r²SCAN+rVV10//rev-vdW-DF2 predicts that solid La(C2H12B2N)3(thf) (C2H12B2N has SMILES [BH3-][N+]([BH3-])(C)C) (molecular crystal, space group Pca21, 8 formula units per primitive cell, hypothetical packing copied from the Nd analogue, an ordered model of a disordered crystal) (remark: the same calculation in rev-vdW-DF2 missed its lab check on differences between like compounds) has a static sublimation energy without vibrational contributions of 135.5 kJ mol⁻¹ and a subl. enthalpy (298 K, ΔE_static − 2RT approximation) of 130.5 kJ mol⁻¹.
r²SCAN+rVV10//rev-vdW-DF2 gives the sublimation Zn4(C4H10NO)4(Me)4(s) → Zn4(C4H10NO)4(Me)4(g) (C4H10NO has SMILES CCN([O-])CC) (molecular crystal, space group P21/c, 4 formula units per primitive cell) (remark: the same calculation in rev-vdW-DF2 missed its lab check on differences between like compounds) a static sublimation energy without vibrational contributions of 167.5 kJ mol⁻¹ and a subl. enthalpy (298 K, ΔE_static − 2RT approximation) of 162.5 kJ mol⁻¹.
rev-vdW-DF2 predicts that solid Hf(C11H19O4)2(NMe2)2 (C11H19O4 has SMILES CC(C)(C)OC(=O)C=C([O-])OC(C)(C)C) (molecular crystal, space group P-1, Z = 4 in the primitive cell, hypothetical structure based on the Ti analogue) (remark: this method missed its lab check on differences between like compounds; this functional's sublimation energies depend on the pseudopotentials) has a static sublimation energy without vibrational contributions of 143.1 kJ mol⁻¹, a subl. enthalpy (298 K, ΔE_static − 2RT approximation) of 138.2 kJ mol⁻¹, a negative of the intermolecular contribution to the lattice energy (−U_inter) of 149.5 kJ mol⁻¹ and a monomer relaxation energy E(optimized) − E(crystal geometry) of -6.3 kJ mol⁻¹.
r²SCAN-D4//rev-vdW-DF2 gives the sublimation 1/2 Os2(C5Me5)2H4(s) → OsC10H17(g) (molecular crystal, space group P2/c, 2 formula units per primitive cell) (remark: the same calculation in rev-vdW-DF2 missed its lab check on differences between like compounds) a static sublimation energy without vibrational contributions of 314.5 kJ mol⁻¹ and a heat of sublimation at 298 K of 307.8 kJ mol⁻¹.
r²SCAN+rVV10//rev-vdW-DF2 gives the sublimation 1/2 Fe2(iPr-amd)4(s) → FeC16H34N4(g) (molecular crystal, space group C2/c, 2 formula units per primitive cell) (remark: the same calculation in rev-vdW-DF2 missed its lab check on differences between like compounds) a static sublimation energy without vibrational contributions of 157.8 kJ mol⁻¹ and a subl. enthalpy (298 K, ΔE_static − 2RT approximation) of 152.8 kJ mol⁻¹.
PBE0-D4//rev-vdW-DF2 gives solid Cr(C10H9)2 (C10H9 has SMILES Cc1cc2cccc[c-]2c1) (molecular crystal, sp. gr. P21/c, Z(primitive) = 2) (remark: the same calculation in rev-vdW-DF2 missed its lab check on differences between like compounds) a static sublimation energy without vibrational contributions of 114.5 kJ mol⁻¹, a heat of sublimation at 298 K of 109.6 kJ mol⁻¹ and a van der Waals (D4) contribution to the static-lattice sublimation energy of 120.1 kJ mol⁻¹.
PBE0-D4//rev-vdW-DF2 gives solid Co(C10H16BN4)2 (C10H16BN4 has SMILES Cc1cc(C)n([BH2-]n2nc(C)cc2C)n1) (molecular crystal, sp. gr. P21/c, Z(primitive) = 4) (remark: the same calculation in rev-vdW-DF2 missed its lab check on differences between like compounds) a static sublimation energy without vibrational contributions of 151.6 kJ mol⁻¹, a subl. enthalpy (298 K, ΔE_static − 2RT approximation) of 146.7 kJ mol⁻¹ and a van der Waals (D4) contribution to the static-lattice sublimation energy of 169.0 kJ mol⁻¹.
r²SCAN+rVV10//rev-vdW-DF2 gives solid Zr(C5H5)2(CH6B)Cl (CH6B has SMILES [BH3-]C) (molecular crystal, sp. gr. P21/c, Z(primitive) = 8) (remark: the same calculation in rev-vdW-DF2 missed its lab check on differences between like compounds) a static sublimation energy without vibrational contributions of 119.3 kJ mol⁻¹ and a subl. enthalpy (298 K, ΔE_static − 2RT approximation) of 114.3 kJ mol⁻¹.
PBE0-D4//rev-vdW-DF2 gives solid Os(C14H15)(C5Me5) (C14H15 has SMILES Cc1c2c(c(C)[c-]3cccc13)CCC2) (molecular crystal, space group P-1, Z = 2 in the primitive cell, hypothetical structure based on the Ru analogue) (remark: the same calculation in rev-vdW-DF2 missed its lab check on differences between like compounds) a static sublimation energy without vibrational contributions of 118.3 kJ mol⁻¹, a heat of sublimation at 298 K of 114.1 kJ mol⁻¹ and a van der Waals (D4) contribution to the static-lattice sublimation energy of 138.4 kJ mol⁻¹.
r²SCAN-D4//rev-vdW-DF2 gives the sublimation Li2(C11H26N3)2(s) → Li2(C11H26N3)2(g) (C11H26N3 has SMILES CN(C)CCN(C)CC[N-]C(C)(C)C) (molecular crystal, sp. gr. P21/c, Z_prim = 4, one ordered configuration of the disordered crystal) (remark: the same calculation in rev-vdW-DF2 missed its lab check on differences between like compounds) a static sublimation energy without vibrational contributions of 118.1 kJ mol⁻¹, a subl. enthalpy (298 K, ΔE_static − 2RT approximation) of 113.1 kJ mol⁻¹ and a van der Waals (D4) contribution to the static-lattice sublimation energy of 83.6 kJ mol⁻¹.
r²SCAN+rVV10//rev-vdW-DF2 predicts that solid V(iPr-amd)(C5Me5)Cl (molecular crystal, sp. gr. P21/c, Z(primitive) = 4) (remark: the same calculation in rev-vdW-DF2 missed its lab check on differences between like compounds) has a static sublimation energy without vibrational contributions of 135.5 kJ mol⁻¹ and a subl. enthalpy (298 K, ΔE_static − 2RT approximation) of 130.5 kJ mol⁻¹.
rev-vdW-DF2 gives solid Fe(C5H6ClO2)3 (C5H6ClO2 has SMILES CC(=O)C(Cl)=C(C)[O-]) (molecular crystal, sp. gr. C2/c, Z(primitive) = 2) (remark: this method missed its lab check on differences between like compounds; this functional's sublimation energies depend on the pseudopotentials) a static sublimation energy without vibrational contributions of 153.1 kJ mol⁻¹, a subl. enthalpy (298 K, ΔE_static − 2RT approximation) of 148.1 kJ mol⁻¹, a negative of the intermolecular contribution to the lattice energy (−U_inter) of 161.3 kJ mol⁻¹ and a monomer relaxation energy E(optimized) − E(crystal geometry) of -8.2 kJ mol⁻¹.